Simulation summary

Formula; System; Functional; Remark; Result
(110) MgF₂ surface; ligand transfer F* + HCl → Cl* + HF, which hands Cl to a top Mg atom (originally bonded to 5 F), periodic surface cell, 1.58 nm² in area; rev-vdW-DF2//r2SCAN+rVV10; not checked against measurements; initial-state adsorption energy E_ads (negative values indicate binding) -0.77 eV
hydroxylated monoclinic ZrO2(-111), with 4.5 bridging OH per nm²; "Hf atom (in C7H11HfN; bonded to N and 5 C, and to 2 O of the surface) of the adsorbed product of the step O-H* + O-Hf(C5H5)(NMe2)2* → (O)2Hf(C5H5)(NMe2)* + HNMe2 (earlier: HfCp(NMe2)3 binds at O-H and loses NMe2 as HNMe2), coverage 0.75 per nm²"; PBEsol ΔSCF on r2SCAN+rVV10 geometries; "its lab check passed, but had no case like this; its calibration, in a metal, may not carry over; the product may have lower forms; less sure for a transition metal in a compound"; Hf 4f7/2 BE (vs. E_vac of the adsorbate-free surface, one-point calibration to experiment) 20.24 eV